Simulation summary

When the aqueous equilibrium [Ce(H2O)8]³⁺ + C2H3O3⁻ ⇌ [Ce(C2H3O3)(H2O)7]²⁺ + H2O (ligand, in any protonation state: glycolate) is calculated with ωB97M-V/SMD//B3LYP-D4 with no outer waters (remark: this method missed its lab check; the method's mean absolute error on like measurements is 9.3 log units), the log10 of the binding constant at 25 °C is 5.2 and the standard Gibbs energy of reaction at 25 °C is -29.9 kJ/mol.
When α-Ga2O3 (R-3c) with Ti on 6.25% of the Ga sites (2.6×10²¹ cm⁻³) (periodic array of neutral dopants, at the undoped r2SCAN lattice, site symmetry 1, no spin-orbit coupling) is calculated with LAK on r2SCAN geometries (remark: not checked against measurements; another form is close in energy, and other methods may prefer it), the mean energy of the lowest minority-spin Ti d level in the conduction band (above the valence band edge) is 5.62 eV, the bottom of the lowest minority-spin Ti d level in the conduction band (above the valence band edge) is 5.42 eV, the top of the lowest minority-spin Ti d level in the conduction band (above the valence band edge) is 5.73 eV, the filling of the lowest minority-spin Ti d level in the conduction band is 0.0 % and the share on Ti of the lowest minority-spin Ti d level in the conduction band is 83 %.
We ran r2SCAN on an O atom (bonded to 1 In and 2 Ga; 2.84 Å from the defect) at an O vacancy (charge +2; the missing O was bonded to 1 In and 2 Ga; nearest metals In at 1.8 Å, Ga at 2.2 Å, Ga at 2.5 Å, In at 3.2 Å and Ga at 3.5 Å) in amorphous In-Ga-Zn oxide (In:Ga:Zn = 1:4:1) (remark: such values missed their lab check; a learned potential made the glass; includes a lasting rearrangement of the glass) and found that its quadrupole coupling C_Q of ¹⁷O is 5.36 MHz and its field-gradient asymmetry η is 0.75.
We ran HISS on an O vacancy occupied by a single H atom in amorphous In-Hf-Zn-O (In:Hf:Zn = 3:1:2) (Fermi level at the conduction-band minimum, relative to ½O2 and ½H2) (remark: a learned potential made the glass; not checked against measurements) and found that its standard deviation over sites of the formation energy (charge +1) is 0.27 eV.
When an O atom (bonded to 2 In and 2 Zn; 3.28 Å from the defect) at two interstitial H from a split H2 (charge 0; as one H on metal and a hydroxyl; the metals nearest to either H are Zn at 1.6 Å, Zn at 2.4 Å, Zn at 2.5 Å, In at 2.6 Å and In at 2.7 Å) in amorphous In-Zn oxide (In:Zn = 1:5) is calculated with HSE06 on r2SCAN geometries (remark: such values missed their lab check; a learned potential made the glass; includes a lasting rearrangement of the glass), the quadrupole coupling C_Q of ¹⁷O is -3.40 MHz.
We ran HSE06 ΔSCF on a Si atom (bonded to 3 O at 1.62 to 1.67 Å and 1 Si at 2.49 Å; 1.3 Å from the defect's centre; 4.6 Å into the amorphous SiO2 from the interface at the C face (000-1) of 4H-SiC) at an O vacancy (charge 0; 4.3 Å into the amorphous SiO2 from the interface at the C face (000-1) of 4H-SiC) in a stack of SiO2/4H-SiC (polar faces) (remark: atoms' shifts narrowly missed their lab check; one small model of the interface; the frozen core made Si's shifts 12% too large in test molecules) and found that its core-level Si 2p binding-energy shift (relative to the same atom without the defect) is -0.61 eV.
We ran r2SCAN on interstitial Ag in a-SiN:H with 20 at.% H (cell average, taking the minimum-energy configuration from each cell) (remark: not checked against measurements; the glass is a bond-switching model; the guest binds to a flaw of the glass in some cells) and found that its transition level above valence band (+1/-1) is 2.23 eV.
We ran transition-state theory with Eckart tunneling on ωB97M-V//ωB97X-D3(BJ) on the gas-phase ligand exchange MoO2(acac)2 + SiH(CH3)3 → MoH(O)2(acac) + Si(CH3)3(OC(CH3)(CHC(CH3)(O))) (acac: acetylacetonate) (remark: not checked against measurements; part of the path wasn't followed, so the barrier may be higher) and found that its log10 of the rate constant in cm³ molecule⁻¹ s⁻¹ (100 °C, high-pressure limit) is -34.2, its log10 of the rate constant in cm³ molecule⁻¹ s⁻¹ (200 °C, high-pressure limit) is -30.3, its log10 of the rate constant in cm³ molecule⁻¹ s⁻¹ (300 °C, high-pressure limit) is -27.7 and its log10 of the rate constant in cm³ molecule⁻¹ s⁻¹ (400 °C, high-pressure limit) is -25.9.
When the etch step (*N)SiF3 + Cl(g) → *N• + SiClF3(g) (Cl• breaking the last Si-N back bond, from the Si side; once the site has reacted with 2 HF) on amorphous Si3N4 with 4.3 F and 4.3 NH per nm² (initial Si site coordination: 3 F at 1.57/1.58/1.58 Å + 1 N at 1.67 Å, A_cell = 1.16 nm²) is calculated with RPBE//r2SCAN+rVV10 (remark: not checked against measurements; one patch of a glass that a learned potential made; one site of one small amorphous model; the surface is metastable, as it has a lower form; without the halogen atom's spin-orbit coupling), the adsorption energy before reaction (negative if bound) is -0.70 eV.
We ran r2SCAN on Ni3Sn4 (space group C2/m) (Ni3Sn4-type structure, axes b < c < a, β = 105°, in tension along [100], other stresses relaxed) and found that its true tensile stress (at 1% tensile strain) is 1.46 GPa, its true tensile stress (at 2.5% tensile strain) is 3.51 GPa, its true tensile stress (at 5% tensile strain) is 6.67 GPa, its true tensile stress (at 7.5% tensile strain) is 9.34 GPa, its true tensile stress (at 10% tensile strain) is 11.3 GPa and its true tensile stress (at 12.5% tensile strain) is 12.3 GPa.
We ran DD-PBE0 on HSE06 geometries on Si on Hf's site next to Zr on Hf's site in HfO2 (space group Pca21) (charge +1, spin 1/2, about C1 symmetry, nucleus: Si with 6 O at 1.78 to 1.87 Å, part of the defect, 1.78 Å from the atom with the most spin) (remark: the electron may be partly the host's own; the isotropic part lacks core polarization) and found that its isotropic ²⁹Si hyperfine coupling a is 31.2 MHz and its axial ²⁹Si hyperfine coupling b (A∥ = a + 2b) is -0.56 MHz.
We ran r2SCAN+rVV10 on the removal of one surface atom as WO2Cl2(g) on initially clean m-WO3(001) after O → 2 Cl exchange at 2.8 O sites per nm² (1.08 nm² surface cell) (remark: not checked against measurements; an upper bound) and found that its removal energy (at the easiest site found, with any ligands taken from the surface) is 3.55 eV.
We ran binary-encounter-Bethe (BEB) theory on Hartree-Fock orbitals with an ωB97M-V threshold on gaseous CuHF (name: fluorohydridocopper) (remark: not checked against measurements) and found that its peak total electron-impact ionization cross section is 4.67 Å².
We ran PBEsol on Cl diffusion along the Σ5 (001) twist GB in fcc Ir (remark: the same calculation in r2SCAN missed its lab check) and found that its energy of the substitutional Cl above the most stable state of Cl there is 0.03 eV, its energy of the pair of substitutional Cl and a vacancy on Ir sites above the most stable state of Cl there is 0.00 eV and its energy of the Cl interstitial or interstitialcy above the most stable state of Cl there is 1.74 eV.
We ran LC-ωPBE-D3(BJ)/SMD//B3LYP-D4 on the combined attack of HF and H3O⁺ in water that cleaves the W–N bond of the oxidized tungsten nitride surface model WO2(OH)-NHWO2OH (route starting with metal binding of the new group, in 1 M pre-associated etchant with 3 extra explicit solvent waters) (remark: this method missed its lab check; the metal has fewer neighbors than in many solids, so may react far more easily than its film; the metal may hold too few waters; ωB97M-V's barriers on metals are below measured ones; forms with a further bridge, which can be much lower, were left out) and found that its Gibbs energy barrier at 25 °C (largest rise from the reactants or any minimum reached first) is 33.6 kJ/mol and its log10 of the Eyring rate per bond in s⁻¹ (25 °C, 1 mol/L of preassociated etchant) is 6.9.
When gaseous AlCl2(dmae) (name: dichloro(2-dimethylaminoethoxo)aluminium) is calculated with G0W0@ωB97X-D3(BJ)//ωB97X-D3(BJ) (remark: not checked against measurements), the binding energy of occupied level 20 (counted from the highest, with levels of like energy grouped) is 24.2 eV, the binding energy of occupied level 21 (counted from the highest, with levels of like energy grouped) is 24.3 eV, the binding energy of occupied level 22 (counted from the highest, with levels of like energy grouped) is 24.6 eV, the binding energy of occupied level 23 (counted from the highest, with levels of like energy grouped) is 30.0 eV and the binding energy of occupied level 24 (counted from the highest, with levels of like energy grouped) is 30.9 eV.
We ran HSE06 on migration of the chlorine interstitial in zinc-blende ZnS (path: the lowest for long-range travel, charge -1) (remark: not checked against measurements) and found that its migration barrier is 0.43 eV, its migration volume (positive if pressure raises the barrier) is -5.1 Å³, its slope of the migration barrier with tensile biaxial strain in the (001) plane (minimum over orientations) is 18 meV/%, its slope of the migration barrier with tensile biaxial strain in the (001) plane (maximum over orientations) is 24 meV/%, its slope of the migration barrier with tensile strain under uniaxial stress along [110] (minimum over orientations) is -66 meV/% and its slope of the migration barrier with tensile strain under uniaxial stress along [110] (maximum over orientations) is 90 meV/%.
When (O2)_i in low-density a-InGaZnO4 (ρ = 5.24 g cm⁻³) (averaged over sites bordering voids) is calculated with r2SCAN + transition-state theory (remark: a learned potential made the glass; not checked against measurements; only 4 of 8 sites gave a value; it may sooner change its charge at most sites; a lower hop is often missed; one hop doesn't show how mobile it is), the log10 of the lowest-barrier hop's rate per second (charge 0, O2 moves to another place, at 100 °C) is -12.8, the log10 of the lowest-barrier hop's rate per second (charge 0, O2 moves to another place, at 250 °C) is -6.1 and the log10 of the lowest-barrier hop's rate per second (charge 0, O2 moves to another place, at 400 °C) is -2.3.
When the reaction CO* → C* + O* on Al/Cu-terminated θ-CuAl2(101) is calculated with r2SCAN+rVV10//rev-vdW-DF2 (remark: not checked against measurements; the surface itself rearranges), the reaction energy (each species adsorbed separately) is -1.65 eV.
When the reaction In-O + H2 → In-H + H-O of one molecule with one In-O bond in glassy In2O3 (at one 2.05 Å bond selected for low product energy, attacked In coordinated by 5 O, leaving O by 3 In, In–O–In angles of 100° and 141° to the breaking bond) is calculated with PBE0-D3(BJ) on r2SCAN+rVV10 geometries (remark: a learned potential made the glass), the computed gap of the cell at Γ (before the molecule comes) is 2.79 eV and the computed gap of the cell at Γ (with the molecule beside it, before it reacts) is 2.90 eV.
When Al migration by the vacancy mechanism in RhSi (space group Pnma) (on Si's site, paired with a vacancy of Si, axes b < a < c, rich limits set by the pure elements or spontaneous vacancies, ignoring other compounds) is calculated with optB86b-vdW on r2SCAN geometries (remark: the same calculation in r2SCAN missed its lab check; diffusion in real samples may be far faster), the activation energy of diffusion with equilibrium vacancies (Rh-rich) is 2.31 eV and the activation energy of diffusion with equilibrium vacancies (Si-rich) is 3.88 eV.
We ran HSE06 on an O vacancy near the HfO2/Ga-terminated GaAs(001) interface (3.5 Å into the amorphous HfO2 from interface 2, the lower cation-terminated (001) face of GaAs against HfO2, at a site bonded to 2 Hf) (remark: one site in one model; this method missed its lab check) and found that its isotropic Hf-177 hyperfine coupling of the atom with the most spin (charge state +1) is 296.5 MHz.
We ran rev-vdW-DF2 on an ordered monolayer of the thiol C6H6S (R-SH → RS* + ½ H2, R = phenyl) on clean Rh(111) single-crystal surface (1-molecule cell, 3.22 molecules/nm²) (remark: not checked against measurements) and found that its reaction energy per molecule (from the uncoated surface and the gas, negative if favourable) is -2.33 eV, its reaction energy per area (from the uncoated surface and the gas, negative if favourable) is -7.5 eV/nm² and its work function of the uncoated surface is 5.46 eV.
When Al on Si's site next to N on O's site in Si2N2O (space group Cmc21) (charge 0, spin 1, about C1 symmetry, nucleus: O with 2 Si at 1.62 to 1.63 Å, 5.16 Å from the atom with the most spin) is calculated with r2SCAN on HSE06 geometries, the quadrupole coupling eQVzz/h of ¹⁷O is -5.03 MHz and the net spin on the atom (in its Voronoi cell) is 0.003 electrons.
We ran HSE06 on r2SCAN geometries on an O atom (bonded to 2 In and 2 Zn; 3.39 Å from the defect) at an O vacancy holding one H (charge -1; as H on metal; the missing O was bonded to 4 Zn; nearest metals Zn at 1.7 Å, Zn at 1.7 Å, Zn at 1.9 Å, Zn at 2.3 Å and Zn at 3.2 Å) in amorphous InZnO_x (In/Zn = 1/2) (remark: such values missed their lab check; a learned potential made the glass; it may ionize in a larger cell; metals trap two of the electrons, and in HSE06 such forms are almost never as stable as charge +1; the sign means little, as η is near 1) and found that its quadrupole coupling C_Q of ¹⁷O is -2.99 MHz.
When the gas-phase dissociative electron attachment e⁻ + NiMe2(cod) → NiMe(cod)⁻ (rearranged) + CH3 (cod: 1,5-cyclooctadiene) is calculated with PBE0-D3(BJ)//ωB97X-D3(BJ) (remark: not checked against measurements), the thermochemical threshold energy at 0 K is 1.48 eV.
We ran HSE06 (partly with r2SCAN force constants) + T-matrix on the point defect Sb_Al in zinc-blende aluminum arsenide (electrically neutral) (remark: not checked against measurements; from a small supercell, whose images affect the defect strongly; the force constants are rough) and found that its lowest resonant phonon-scattering frequency (sharp or broad, from the scattering phase shifts) is 1.3 THz.
When a free-standing 1.17 nm thick (110) film of Nb (space group Im-3m) (5 atomic layers, with 6.4 H atoms/nm² adsorbed in an ordered layer on the top face) is calculated with PBEsol on rescaled r2SCAN geometries (remark: not checked against measurements), the adsorption energy per H atom (against ½ H2, negative if bound, without zero-point energy) is -1.04 eV.
We ran harmonic transition-state theory on optB88-vdW//rev-vdW-DF2 on RuF5* → RuF4* + F* over Al-terminated RuAl(100) in the presence of 2.8 CH3CH(CH2)CH3 per nm² (surface cell area 1.07 nm²) (remark: the same calculation in rev-vdW-DF2 missed its lab check on clean surfaces' barriers; any barrier to entering the layer is left out; may be too fast, as any rise to the separated fragments isn't counted) and found that its log10 of the reaction probability per collision from the gas (300 °C, if the layer doesn't block it) is 0.0.
We ran PBEsol on the band of the Si-O stretch of OH bonded to Si (mixed with the bend of OH bonded to Si; motion of the slab's own bonds; the higher in wavenumber of 2 such; 6 modes per cell) at the reacting site before the step O-HfCl3* + Me2NNH2 → O-HfCl2(NHNMe2)* + HCl (earlier: HfCl4 binds at O-H and loses Cl as HCl) on OH-terminated α-cristobalite SiO2(101) with 4.9 single Si-OH groups per nm² (cell area 1.6 nm²) (remark: such values missed their lab check in r2SCAN+rVV10) and found that its harmonic wavenumber (intensity-weighted mean) is 930 cm-1.
When a freestanding 3.96-nm-thick (010)-oriented thin film of zirconium disilicide (space group Cmcm) (26-atomic-layer slab, Si-terminated on both sides, unrelaxed spacing of 2.14 Å to the subsurface Zr layer) is calculated with PBEsol on rescaled r2SCAN geometries (remark: not checked against measurements), the excess energy over the bulk crystal (0 K, surplus atoms referred to diamond Si) is 0.098 eV/atom and the excess energy per nominal surface area (0 K, surplus atoms referred to diamond Si) is 1.89 J/m².
We ran transition-state theory on HSE06-D3(BJ)//r2SCAN+rVV10 on the etch step H(g) → H (on the site's own Si), with the surface's Si-Ge parted (the first reaction of H• near the Si-Ge back bond of (*Ge)(*GeCl)(*Si)SiCl) on 2×1-reconstructed Si0.5Ge0.5(100) surface, one Cl per dimer atom (1.22 nm² surface cell) (remark: this method missed its lab check on barriers; another bond may react more easily; one random arrangement of the alloy; semilocal DFT tends to lower or remove radicals' barriers; the saddle may be that of another motion) and found that its log10 of the rate of crossing the barrier in s⁻¹ (from the gas at 1 Torr, per free site, 25 °C) is 5.1, its log10 of the rate of crossing the barrier in s⁻¹ (from the gas at 1 Torr, per free site, 250 °C) is 5.2 and its log10 of the rate of crossing the barrier in s⁻¹ (from the gas at 1 Torr, per free site, 600 °C) is 5.3.